Calculations on the band of the antisymmetric Mo-Cl stretch of Cl bonded to Mo (one mode per cell) at the reacting site after the step O-MoCl4* + H2S → O-MoCl3(SH)* + HCl (earlier: MoCl5 binds at O-H and loses Cl as HCl) on Q³ α-cristobalite SiO₂(101) surface (4.9 SiOH nm⁻²) (cell area 1.6 nm²) with rev-vdW-DF2 (remark: such values missed their lab check in r2SCAN+rVV10; the product may have lower forms; less sure, as it couples to atoms that were held) yield a harmonic wavenumber of 369 cm^-1.